Q: What does DFT-PBE give for CuGe3Te4 (Cmmm, #65) (external pressure of 6 GPa)?
A: The average volume per atom is 23.0 Å^3/atom.

Q: What does DFT-PBE give for Ta5NbC6 (Pmmm)?
A: The longest C bond length in the first coordination shell is 2.250 angstrom.